First-principles data

compound; method; remark; result
P-3m1 CaI2(0001) on P63/mmc BaAgP(0001); r2SCAN+rVV10 with HSE06 band edges; -; "band offset VBM(film) − VBM(substrate) -4.03 eV; band offset CBM(film) − CBM(substrate) -0.489 eV"
Fm-3m K2O(110) on I-42d CuGaS2(110); r2SCAN+rVV10; -; "work of separation (WoS) 1.34 J/m2; shortest nearest-neighbor distance across the interface 1.79 angstrom; interface dipole barrier -3.39 eV"
TiAlN2(001) (P4/mmm) [rock salt (100)] on a Ca4Bi2O(001) (I4/mmm) substrate; r2SCAN+rVV10 with HSE06 band edges; this method failed a lab check: a barrier's change between two metals on one substrate; "n-SBH -0.0308 eV; p-SBH 0.954 eV"
MoSe2 on PbI2; r2SCAN+rVV10; -; "E_bind 11.8 meV/Å^2; interlayer distance d 3.66 angstrom; interfacial dipole step ΔV 0.0603 eV"